Computed values

Sr3NiO3(O2) in Pmm2, no. 25 | r2SCAN+U | total magnetic moment per atom: 0.0 μB per atom
TlYNbO2 in P3, no. 143 | r2SCAN | total magnetic moment per atom: 0.0 μB per atom
Re2Si3 in I4/mmm, no. 139 | r2SCAN | total magnetic moment per atom: 0.0 μB per atom
Ca3Cu8O11 in Pmmn, no. 59 | r2SCAN+U+rVV10 | total magnetic moment per atom: 0.0 μB per atom
Fe2TaAl in Cm, no. 8 | r2SCAN (remark: the magnetic order is undecided) | total magnetic moment per atom: 0.0 μB per atom
potassium ferrite (KFeO2) in I-42d, no. 122 | r2SCAN | total magnetic moment per atom: 0.0 μB per atom
SrAgAuGe in Cmcm, no. 63 | r2SCAN | total magnetic moment per atom: 0.0 μB per atom
BaHg3Sc2Os2O12 in Pn-3, no. 201 | r2SCAN+rVV10 | total magnetic moment per atom: 0.0 μB per atom